Simulation summary

La6IrIn2 (P-62m, hexagonal) by r2SCAN -> electrons per atom (filled shells, In 5s) 1.2, band centre from the Fermi level (filled shells, In 5s) -5.19 eV, electrons per atom (filled shells, In 5p) 2.1, band centre from the Fermi level (filled shells, In 5p) -1.18 eV
NaAgFeCl4 (I212121, orthorhombic) by r²SCAN+U -> volume 24 Å³ per atom
Ba2CuTeO6 (I4/mmm, tetragonal) by r²SCAN+U -> energy of formation -2.1 eV per atom
C24H16Br4Cu2FeN8 (P-1) by r²SCAN+rVV10 -> energy above hull 339 meV/atom, cohesive energy 5.02 eV/atom, density 2.39 g/cm³
Re6CoPd (P-6m2, hexagonal) by r2SCAN -> interband ε2 (3 eV) 38, interband ε2 (5 eV) 15
Fr2LiPS4 (Fddd, orthorhombic) by r²SCAN+rVV10 -> electron density of states mass 0.93 m_e, effective density of conduction states at 300 K 2.2e+19 per cm³, distance to the next conduction band 0.09 eV, hole mass 3.2 m_e, hole density of states mass 3.8 m_e, effective density of valence states at 300 K 1.9e+20 per cm³
NiAl (C2/m) by r2SCAN -> unscreened plasma energy of free electrons 4.95 eV, least unscreened plasma energy over polarisations 3.78 eV, lowest plasmon 18.12 eV, sunlight absorbed by an opaque piece 46 %, daylight through a 10 nm film 35 %, width of hyperbolic range 0.00 eV
CaNi4SbP2 (P4/mmm) by r2SCAN -> plasma frequency 4.42 eV, rms Fermi velocity 4.18 ×10⁵ m/s, resistivity times mean free path 11.0 ×10⁻¹⁶ Ω m², lowest plasma frequency 4.30 eV, highest plasma frequency 4.47 eV, resistivity times mean free path along best axis 10.6 ×10⁻¹⁶ Ω m²